* gaseous Si(OH)(OtBu)3, name: tris(tert-butoxy)(hydroxy)silane: binary-encounter-Bethe (BEB) theory on Hartree-Fock orbitals with an ωB97M-V threshold (remark: not checked against measurements) σ_ion (total, electron impact, 10 eV) 0.0259 Å², σ_ion (total, electron impact, 12 eV) 0.266 Å², σ_ion (total, electron impact, 15 eV) 2.39 Å², σ_ion (total, electron impact, 20 eV) 10.3 Å², σ_ion (total, electron impact, 30 eV) 23.3 Å², σ_ion (total, electron impact, 50 eV) 35.2 Å²
* perovskite-type SrTiO3 in which barium replaces 1 of the strontium atoms in 4 formula units, (001) film at +1% biaxial strain, space group Pmm2: DFT-PBEsol (remark: not checked against measurements; for one orientation of the dopants; its symmetry isn't settled) strain energy referenced to the fully relaxed, stress-free cell 6.5 meV per formula unit, ½(σ11 + σ22) in the film plane (positive when tensile) 1.9 GPa
* clean C54-TiSi2(001), surface Ti atom (bonded to 8 Si, and to N of the adsorbate; 0.1 Å above the adsorbate-free surface's top heavy atom) beside intact adsorbed SiMe2(NMe2)2, at a coverage of 0.64/nm²: PBEsol ΔSCF on r²SCAN+rVV10 geometries (remark: its lab check passed, but had no case like this; the thin slab distorts; the surface is metastable, as it has a lower form; its calibration, in a metal, may not carry over) Ti 2p3/2 binding energy (referenced to the Fermi level, calibrated to one measured line) 454.05 eV
* free-standing (011) slab of monoclinic (P21/c) Hf0.5Zr0.5O2 with 6 cation layers, Hf/Zr/Hf/Zr plane sequence, bare faces: LDA on r²SCAN+rVV10 geometries (remark: not checked against measurements) surface formation energy (mean of both faces) 1.8 J m⁻², ΔE vs. bulk monoclinic (P21/c) 685.3 meV per cation, unsigned vacuum potential jump ΔV_vac between opposite faces 0.00 eV
* gas-phase reaction In(mmp) → In + mmp, mmp: 1-methoxy-2-methyl-2-propoxo: a collision-limit estimate on PBE0-D3(BJ) (remark: not checked against measurements; spin-orbit coupling is treated only roughly) log10 of the upper-bound first-order rate constant (s⁻¹) in the high-pressure limit at 200 °C -21.6, log10 of the upper-bound first-order rate constant (s⁻¹) in the high-pressure limit at 300 °C -14.9, log10 of the upper-bound first-order rate constant (s⁻¹) in the high-pressure limit at 400 °C -10.2
* a-Hf2Si2O5N2, reaction Hf-N + H2O → Hf-OH + H-N of one molecule with one Hf-N bond, one typical 2.12 Å bond, attacked Hf coordination: 3 O + 2 N, leaving N coordination: 1 Si + 2 Hf, angles to the bond at that N: 99°, 135°: r²SCAN+rVV10 (remark: a learned potential made the glass) computed band gap at Γ of the host cell before the molecule is added 3.23 eV, computed band gap Eg of the simulation cell (Γ point, pre-reactive complex) 3.26 eV
* free-standing ZrO2 slab (parent phase: polar orthorhombic Pca21, orientation: (001), cation layers: 12), polarization along c, 1 F⁻ adsorbed on the positive surface and 1 O replaced by F on the negative surface per 27 Å² cell: PBEsol on r²SCAN+rVV10 geometries (remark: not checked against measurements; rough, as the bare film leaves this phase) total-energy change from the pristine slab per charge pair introduced at the surfaces, with HF as reactant and H2O as product (negative = exothermic) -1.697 eV
* boron- and fluorine-doped TiO2 anatase (1 B in place of titanium and 1 F in place of oxygen in 8 formula units), lowest-energy config. found, stress = 0, SG P1, ideal anatase axes, a ≤ b, single domain, const. strain, T = 0 K: DFT-PBEsol (remark: the same calculation in r2SCAN+rVV10 missed its lab check; the cell is polar, so this may be a frozen ferroelectric's response) orientationally averaged static dielectric constant 39.1, static εr (E ∥ a) 51.7, static dielectric constant along b 39.9, static dielectric tensor component εcc 25.9
* dissociative electron ionisation of isolated Mo(CO)(PF3) (products: Mo(CO), PF3⁺, 2 e⁻): B2GP-PLYP-D3(BJ)//ωB97X-D3(BJ) (remark: not checked against measurements; a ground state's spin is unsure) 0 K thermochemical limit for the reaction 13.20 eV
* Pca2_1 HfO2(111) ferroelectric capacitor with Pt(111) electrodes under short-circuit boundary conditions, single-domain slab with 6 cation planes, fcc platinum strained to fit it, atomically abrupt interfaces, polarization measured from the cubic fluorite structure: r²SCAN+rVV10 (remark: the same calculation in HSE06 missed its lab check; an electrode reconstructed) φBn at the interface where P points from the electrode into the film 2.68 eV, n-type Schottky barrier with polarisation pointing towards the interface 2.80 eV, depth of the valence-band maximum below the electrode Fermi level (P away from the interface) 2.28 eV, hole Schottky barrier height with polarization pointing toward the interface 2.16 eV
* a-InZnO (In:Zn = 1:1), Zn atom (bonded to 4 O; 3.19 Å from the defect) at interstitial H (charge +1; as a hydroxyl; nearest metals Zn at 2.3 Å, Zn at 2.5 Å, In at 2.6 Å, Zn at 2.9 Å and In at 2.9 Å): HSE06 on r²SCAN geometries (remark: such values missed their lab check; a learned potential made the glass) ⁶⁷Zn C_Q 13.7 MHz
* a-Si3N4 with an areal density of 4.3 per nm² for NH2 and 4.3 per nm² for NH, reaction N-H* + Ru(tmm)(CO)3 → N-Ru(CO)3(tmm·H)* (Ru(tmm)(CO)3 = tricarbonyl(trimethylenemethane)ruthenium) at a full inhibitor layer of 2,2,6,6-tetramethyl-3,5-heptanedione (enol) (bound by Hthd + NH2* → C11H19O2* + NH3; 1.7 per nm²), supercell area 1.16 nm², p_gas = 10 Pa: transition-state theory on r²SCAN+rVV10 (remark: not checked against measurements; from a constrained structure, not a true saddle; its edge-sharing tetrahedra may be unusually reactive; one patch of a glass that a learned potential made; the slab has a lower form; with estimated vibrations) base-10 logarithm of the Arrhenius A factor for reaction from the adsorbed precursor state in s⁻¹ at 250 °C 13.2, log10 of the surface reaction rate constant relative to the adsorbed state, k in s⁻¹, T = 250 °C -28.4
* methylated amorphous SiO2 as a model for SiOCH, with 2.8 Si–CH3 nm⁻² and 1.4 OH nm⁻², inhibitor layer of butyltrihydroxysilane (bound by Si(nBu)(OH)3 → SiC4H11O3* + H*, opening a bond of the surface), cell footprint 1.45 nm²: ωB97M-V//r²SCAN+rVV10 (remark: r2SCAN+rVV10 missed its lab check on layers' densities and losses; one patch of a glass that a learned potential made; the slab may have a lower form) saturated surface coverage, with filling stopped when sites run out or the energy gain per further molecule is more than 0.5 eV below that of the first 2.8 molecules per nm²
* In-Ga-Zn oxide (amorphous, 1:1:4 metal atomic ratio), O atom (bonded to 1 Ga and 2 Zn; 2.79 Å from the defect) at an O vacancy holding one H (charge -1; as H on metal; the missing O was bonded to 2 Ga and 1 Zn; nearest metals Ga at 1.8 Å, Zn at 1.9 Å, Ga at 2.7 Å, Ga at 3.1 Å and Ga at 3.4 Å): HSE06 on r²SCAN geometries (remark: such values missed their lab check; a learned potential made the glass; it may ionize in a larger cell; metals trap two of the electrons, and in HSE06 such forms are almost never as stable as charge +1) NQCC C_Q for ¹⁷O -4.19 MHz
* β-Ga2O3 (space group C2/m), Ni on Ga's site, on the Ga site with 6 O neighbours at a mean 2.00 Å, net spin 1 μB at charge 0 and 2 μB at charge -1: HISS (remark: a lower electronic state was found; such values missed their lab check) reorganisation energy λ for q = 0, starting at the q = -1 equilibrium geometry 1.24 eV, Huang–Rhys factor on the q = 0 potential energy surface, starting from the q = -1 structure 23, effective harmonic phonon energy of the q = 0 potential energy curve in the 0/-1 configuration coordinate diagram 48 meV, reorganisation energy λ for q = -1, starting at the q = 0 equilibrium geometry 1.36 eV, Huang–Rhys factor on the q = -1 potential energy surface, starting from the q = 0 structure 28, effective harmonic phonon energy of the q = -1 potential energy curve in the 0/-1 configuration coordinate diagram 43 meV
* the reaction Si3H8* → SiH3SiH2* + SiH3* on Mo/Si-terminated tetragonal MoSi2(110): rev-vdW-DF2 (remark: this method missed its lab check; it probably has a faster way to split) energy of the activated complex relative to the reactant in the gas phase -3.15 eV
* monoclinic HfO2 (space group P21/c), Mo on Hf's site, in its lowest form at each charge: DD-r²SCAN (remark: the supercell may bias an open shell's anisotropy; not checked against measurements) lowest of the three principal elastic dipole components, charge -1, Fermi level pinned to the VBM (positive = lattice dilation) -1.3 eV, intermediate principal double-force moment of the defect (elastic dipole, positive = expansive), charge -1, Fermi level at the top of the valence band 3.6 eV, maximum eigenvalue of the elastic dipole tensor Pij for q = -1 and EF = E_VBM (positive = expansive) 8.6 eV
* pseudomorphic Ag on bare cubic TaN(100): r²SCAN+rVV10 (remark: this method missed its lab check on wetting; depends on the slab's thickness, as the crystal is unstable; a soft, vacancy-free slab, unlike the real crystal; the slab's layers can slide, which moves energies by 0.2 eV) incremental formation energy per atom of layer 1 vs. unstrained bulk metal (negative values indicate wetting) 0.52 eV, energy change per atom on transferring metal from its unstrained bulk to monolayer 2 -0.01 eV, surface energy change Δγ at 1 ML, with the film metal referenced to its bulk 0.87 J m⁻², mean adatom binding energy in the first ML, gas-phase atom reference (positive = bound) 2.65 eV
* Si(111), with one H on each top Si atom, after replacing 2.6 H per nm² by Cl, reaction H(surface) + HCl(g) → Cl(surface) + H2(g), 1.15 nm² cell: rev-vdW-DF2//r²SCAN+rVV10 (remark: r2SCAN+rVV10 missed its lab check on metals) coverage-averaged reaction energy, 0 → this coverage -0.88 eV, average reaction energy from 0.9 per nm² to this coverage -0.87 eV
* uncovered (111) face of CoSi2 with a terminal silicon–cobalt–silicon trilayer, surface Co atom (bonded to 7 Si, and to N of the adsorbate; 0.6 Å below the adsorbate-free surface's top heavy atom) beside intact adsorbed N2O, at a coverage of 0.91/nm²: r²SCAN ΔSCF on r²SCAN+rVV10 geometries (remark: its lab check passed, but had no case like this; at best metastable, as a reacted form is lower) Co 2p3/2 BE shift from the substrate signal 0.07 eV, initial-state term of ΔEB(Co 2p3/2) relative to the substrate line 0.16 eV, Co 2p3/2 final-state shift vs. the substrate line -0.09 eV
* gas-phase dissociative electron attachment e⁻ + SiH3(NsBu2) → SiH3 + NsBu2⁻: r²SCAN-D4//ωB97X-D3(BJ) (remark: not checked against measurements) 0 K thermochemical limit for the reaction 2.57 eV
* Ta(HI)NI2* → TaNI2* + HI* on the N-terminated ε-TaN(10-11) surface: harmonic transition-state theory on optB88-vdW//rev-vdW-DF2 (remark: the same calculation in rev-vdW-DF2 missed its lab check on barriers; the saddle is mainly another motion than the bond's breaking; further bonds break past the saddle) decadic logarithm of the forward rate coefficient in s⁻¹ at 200 °C 9.0, decadic logarithm of the forward rate coefficient in s⁻¹ at 300 °C 9.6, decadic logarithm of the forward rate coefficient in s⁻¹ at 400 °C 10.0, log10 of the backward rate constant in site⁻¹ s⁻¹ at 300 °C and unit coverages 4.0
* Σ49 (853)[-111] symmetric tilt grain boundary in fcc Al: LAK + Landauer transport (remark: the same calculation in r2SCAN missed its lab check) RA product 0.381 fΩ m², mean electron reflection probability 34.4 %, G/A (Landauer) 0.9025 ×10¹⁵ S/m²
* S solute at the (10-12)[1-210] STGB in hcp Ru, substituted for Ru, areal solute concentration 1.46 atoms/nm²: r²SCAN + Landauer transport (remark: this method missed its lab check on pure metals' clean boundaries; may not be converged) increase in resistance-area product over the clean boundary 0.039 fΩ m², RA product 0.584 fΩ m², mean electron reflection probability 50.4 %, G/A (Landauer) 0.8641 ×10¹⁵ S/m²
* pristine (0001) facet of α-phase Al2O3, N atom (in C3H8N; bonded to 2 C, and to Al of the surface) of the adsorbed product of the step Hf(NEtMe)4 → Hf(NEtMe)3* + NEtMe*, at a coverage of 0.73/nm²: r²SCAN ΔSCF on r²SCAN+rVV10 geometries (remark: not checked against measurements; the product may have lower forms) EB(N 1s) − EB(N 1s of N bonded to 2 C and one Hf in gaseous TEMAH) -1.35 eV, initial-state N 1s CLS (ref. N bound to 2 C and Hf in TEMAH gas) -1.08 eV, screening contribution to the N 1s binding energy shift with respect to N bound to 2 C and Hf in gaseous TEMAH -0.27 eV
* amorphous InGaZnO4, 24 Zn atoms, defect-free, quenched sample 8: DFT-r2SCAN (remark: not checked against measurements; a learned potential made the glass) average initial-state Zn 1s binding energy shift of the 19 atoms coordinated by 4 O, relative to the average over all Zn atoms -0.02 eV, average initial-state Zn 1s binding energy shift of the 4 atoms coordinated by 5 O, relative to the average over all Zn atoms -0.11 eV
* a-InGaO (In:Ga = 2:1), O atom (bonded to 3 In and 1 Ga; 3.99 Å from the defect) at interstitial H (charge +1; as a hydroxyl; nearest metals In at 2.4 Å, In at 2.6 Å, In at 2.7 Å, In at 2.7 Å and Ga at 2.9 Å): DFT-r2SCAN (remark: not checked against measurements; a learned potential made the glass; without the cell's charged background, about 0.2 eV higher per unit of positive charge; with the core hole its sign may differ) initial-state O 1s core-level binding energy shift relative to the O average in the defect-free film 0.26 eV, initial-state O 1s core-level binding energy shift relative to the same atom in the defect-free structure 0.18 eV
* SiMe3(OH) adsorbed on bare Mo(110), adsorbed without dissociation, 0.89/nm²: rev-vdW-DF2 shortest adsorbate–surface O–Mo distance 2.23 Å
* Zr_W–V_S complex in free-standing monolayer 2H-WS2: DFT-HSE06 (remark: such values missed their lab check) (0/−) acceptor level above the valence band 0.86 eV, (0/−) acceptor level below the conduction band 1.51 eV, ε(0/-1) vs. vacuum -5.26 eV, (−/2−) double acceptor level above the valence band 1.81 eV, (−/2−) double acceptor level below the conduction band 0.55 eV, ε(-1/-2) vs. vacuum -4.30 eV
* In-Ga-Zn oxide (amorphous, 5:1:3 metal atomic ratio), In atom (neighbours O at 2.07, 2.09, 2.12, 2.17 and 2.35 Å; nearest metal Zn at 2.95 Å; 4.14 Å from the defect) at an O vacancy (charge +1; the missing O was bonded to 4 In; nearest metals In at 1.9 Å, In at 2.1 Å, In at 2.1 Å, In at 2.5 Å and Zn at 3.2 Å): DFT-r2SCAN (remark: not checked against measurements; a learned potential made the glass; the structure isn't a minimum in HSE06; it may ionize in a larger cell; this method's Ga and In couplings were 30 to 70% too small in two measured radicals; the isotropic part lacks core polarization; this form is never the stable one in HSE06) isotropic hyperfine constant A_iso of ¹¹⁵In 106 MHz, principal ¹¹⁵In hyperfine coupling constant of least magnitude 104 MHz, principal ¹¹⁵In hyperfine coupling constant of intermediate magnitude 104 MHz, ¹¹⁵In hyperfine coupling tensor principal component (largest in magnitude) 112 MHz
* vacant Si site near the boundary between HfO2 and a Si(001) substrate, 0.3 Å into the Si from interface 1, the upper (001) face of Si against HfO2, at a site bonded to 2 O + 2 Si: HISS (remark: one site in one model; includes a wider rearrangement of the stack; not converged with the cell's size; the same calculation in HSE06 missed its lab check) effective correlation energy U for defect charge q = -1 -0.47 eV, effective correlation energy U for defect charge q = -2 0.56 eV
* HfCuSi (space group Pnma), r2SCAN-optimized geometry with lattice parameters b < a < c: r²SCAN + Boltzmann transport with a constant mean free path (remark: not checked against measurements) [ρ(B) − ρ(0)]/ρ(0) (orbital, B ⊥ J, mean of three axes, Bλ = 100 T nm) 1.5 %, [ρ(B) − ρ(0)]/ρ(0) (orbital, B ⊥ J, mean of three axes, Bλ = 1000 T nm) 45 %, orbital Δρ∥/ρ0 averaged over three axes at Bℓ = 100 T·nm 0.96 %, orbital Δρ∥/ρ0 averaged over three axes at Bℓ = 1000 T·nm 26 %